We ran r²SCAN on AgTaWO6 (silver tantalum tungsten oxide) [R3, rhombohedral] and found that its electronic contribution to the dielectric constant from r2SCAN is 5.92. We ran r²SCAN on YIn3N4 (yttrium indium nitride) [Cm, monoclinic] and found that its electronic contribution to the dielectric constant from r2SCAN is 7.28. When Mg8Zn3SnTe12 (magnesium zinc tin telluride) [P1, triclinic] is calculated with r²SCAN, the electronic contribution to the dielectric constant from r2SCAN is 6.19. When monoclinic TiBr4 is calculated with r²SCAN, the electronic contribution to the dielectric constant from r2SCAN is 3.44. We ran r²SCAN on AgGaTeSe [I212121, orthorhombic] and found that its electronic contribution to the dielectric constant from r2SCAN is 8.82. We ran r²SCAN on HgZnS2 (mercury zinc sulfide) [R3m, rhombohedral] and found that its electronic contribution to the dielectric constant from r2SCAN is 7.16. When SrZrN2 (strontium zirconium nitride) [R-3m, rhombohedral] is calculated with r²SCAN, the electronic contribution to the dielectric constant from r2SCAN is 9.07. When LiZnP [F-43m] is calculated with r²SCAN, the electronic contribution to the dielectric constant from r2SCAN is 8.75. We ran r²SCAN on LiGeSbSe3 [P3m1, trigonal] and found that its electronic contribution to the dielectric constant from r2SCAN is 16.42. We ran r²SCAN on Ag2ZnSiO4 [Pc] and found that its electronic contribution to the dielectric constant from r2SCAN is 4.04. We ran r²SCAN on InGeSe [R-3m, rhombohedral] and found that its electronic contribution to the dielectric constant from r2SCAN is 9.54. We ran r²SCAN on Cu3PS4 [Pmn21] and found that its electronic contribution to the dielectric constant from r2SCAN is 8.65. When monoclinic SrNb2O6 is calculated with r²SCAN, the electronic contribution to the dielectric constant from r2SCAN is 4.71. When RhSbAs [P21/c, monoclinic] is calculated with r²SCAN, the electronic contribution to the dielectric constant from r2SCAN is 25.39. We ran r²SCAN on Y2Se3 (yttrium selenide) [Fddd, orthorhombic] and found that its electronic contribution to the dielectric constant from r2SCAN is 6.21. When Bi2(SeO3)2(SeO4) [C2/c] is calculated with r²SCAN, the electronic contribution to the dielectric constant from r2SCAN is 4.14. When Ag2VO2(PO4) [C2/m, monoclinic] is calculated with r²SCAN, the electronic contribution to the dielectric constant from r2SCAN is 4.59. When BaThN2 [P63/mmc] is calculated with r²SCAN, the electronic contribution to the dielectric constant from r2SCAN is 7.93. We ran r²SCAN on HoCrO4Cl [C2/m] and found that its electronic contribution to the dielectric constant from r2SCAN is 3.96. When Cd4Se3S [Pmn21, orthorhombic] is calculated with r²SCAN, the electronic contribution to the dielectric constant from r2SCAN is 6.12. When Ca3Sn2O7 (calcium tin oxide) [Cmc21, orthorhombic] is calculated with r²SCAN, the electronic contribution to the dielectric constant from r2SCAN is 3.74. We ran r²SCAN on ZnGa2GeN4 [I-42m] and found that its electronic contribution to the dielectric constant from r2SCAN is 5.56. We ran r²SCAN on Ca2Sn2As3P [C2, monoclinic] and found that its electronic contribution to the dielectric constant from r2SCAN is 9.32. When CuAlSnSe4 [I-4] is calculated with r²SCAN, the electronic contribution to the dielectric constant from r2SCAN is 8.06. When HgZn3S4 (mercury zinc sulfide) [P-43m, cubic] is calculated with r²SCAN, the electronic contribution to the dielectric constant from r2SCAN is 6.11. We ran r²SCAN on CsLu2Cu3Se5 (cesium lutetium copper selenide) [Cmcm, orthorhombic] and found that its electronic contribution to the dielectric constant from r2SCAN is 7.78. When wurtz-kesterite Ag2ZnSiS4 is calculated with r²SCAN, the electronic contribution to the dielectric constant from r2SCAN is 5.81.